With r2SCAN+U with 2 eV on V, we obtain for the (100) face of V3O7 in #15 (on: anion, u: V 2) a H adsorption energy at an anion site of -1.40 eV.

With r2SCAN+U, we obtain for double perovskite TiMnLa2O6 an average volume per atom of 12.8 Å³ per atom.